PbRuTeO₆ in P312, no. 149, neutral Pb self-interstitial, 27-atom host supercell, chemical potentials taken from the elemental phases by r2SCAN meta-GGA → energy of formation 0.78 eV